Formula	System	Functional	Remark	top-interface CBO shift from the stoichiometric-interface value [eV]
ferroelectric Pca2_1 ZrO₂(001) film sandwiched between Mo(110) electrodes under short-circuit conditions	8 cation planes thick, bcc Mo strained to fit the film, abrupt single-domain model, polarization counted from cubic fluorite, with 1/2 O added for each outermost cation at its top interface, polarized toward the top interface	RPBE on r²SCAN+rVV10 geometries	not checked against measurements	-0.01
shorted metal-ferroelectric-metal structure of Pca2_1 HfO₂(001) with Ti-terminated TiN(111) as top and bottom electrodes	8 cation planes thick, rock-salt TiN strained to fit the film, abrupt single-domain model, polarization counted from cubic fluorite, with 1/2 O added and 1/2 H added for each outermost cation at its top interface, polarized away from the top interface	LDA on r²SCAN+rVV10 geometries	not checked against measurements	-0.01
short-circuited Ru(0001)/wurtzite AlN(0001)/Ru(0001) capacitor	8 cation planes thick, hcp Ru strained to fit the film, abrupt single-domain model, with 1/3 N removed for each outermost cation at its top interface, polarized away from the top interface	r²SCAN+rVV10	not checked against measurements; sensitive to the k-mesh in the reference capacitor	-0.65
shorted metal-ferroelectric-metal structure of Pca2_1 Hf₀.₅Zr₀.₅O₂(001) with Ti-terminated TiN(111) as top and bottom electrodes	8 cation planes thick, ordered alloy, rock-salt TiN strained to fit the film, single domain, polarization counted from cubic fluorite, with Ge in place of all the outermost cations at its top interface, polarized away from the top interface	RPBE on r²SCAN+rVV10 geometries	not checked against measurements; an interface reacted; the film became distorted at an interface; the reference film became distorted at an interface	1.33
ferroelectric Pca2_1 ZrO₂(111) film sandwiched between Ru(0001) electrodes under short-circuit conditions	6 cation planes thick, hcp Ru strained to fit the film, abrupt single-domain model, polarization counted from cubic fluorite, with 1/2 O removed and 1/2 F added for each outermost cation at its top interface, polarized away from the top interface	LDA on r²SCAN+rVV10 geometries	not checked against measurements	-0.21
MFM capacitor at 0 V (ferroelectric: Pca21 Hf₀.₅Zr₀.₅O₂ (111), both electrodes: Rh (111))	6 cation planes thick, ordered alloy, fcc Rh strained to fit the film, abrupt single-domain model, polarization counted from cubic fluorite, with 1/2 H added for each outermost cation at its top interface, polarized away from the top interface	RPBE on r²SCAN+rVV10 geometries	not checked against measurements	0.10
shorted metal-ferroelectric-metal structure of Pca2_1 Hf₀.₅Zr₀.₅O₂(001) with O-terminated RuO₂(100) as top and bottom electrodes	8 cation planes thick, ordered alloy, rutile RuO2 strained to fit the film, abrupt single-domain model, polarization counted from cubic fluorite, with 1/2 O added for each outermost cation at its top interface, polarized away from the top interface	LDA on r²SCAN+rVV10 geometries	not checked against measurements; sensitive to spin; the film became distorted at an interface; sensitive to spin in the reference capacitor; the reference film became distorted at an interface	0.38
shorted metal-ferroelectric-metal structure of Pca2_1 Hf₀.₅Zr₀.₅O₂(001) with Ta-terminated TaN(111) as top and bottom electrodes	8 cation planes thick, ordered alloy, rock-salt TaN strained to fit the film, abrupt single-domain model, polarization counted from cubic fluorite, with 1 O removed for each outermost cation at its top interface, polarized toward the top interface	TASK on r²SCAN+rVV10 geometries	not checked against measurements; an electrode reconstructed; an electrode reconstructed in the reference capacitor	-1.60
a shorted capacitor of polar (Pca21) Hf0.5Zr0.5O2 (001) between Mo(110) electrodes	8 cation planes thick, ordered alloy, bcc Mo strained to fit the film, abrupt single-domain model, polarization counted from cubic fluorite, with V in place of all the outermost cations and 1/2 O added for each outermost cation at its top interface, polarized away from the top interface	RPBE on r²SCAN+rVV10 geometries	not checked against measurements; sensitive to spin	0.58
MFM capacitor at 0 V (ferroelectric: Pca21 Hf₀.₅Zr₀.₅O₂ (111), both electrodes: Pt (111))	6 cation planes thick, ordered alloy, fcc Pt strained to fit the film, abrupt single-domain model, polarization counted from cubic fluorite, with Ta in place of all the outermost cations and 1/2 O added for each outermost cation at its top interface, polarized away from the top interface	TASK on r²SCAN+rVV10 geometries	not checked against measurements; an electrode reconstructed; an electrode reconstructed in the reference capacitor	-0.76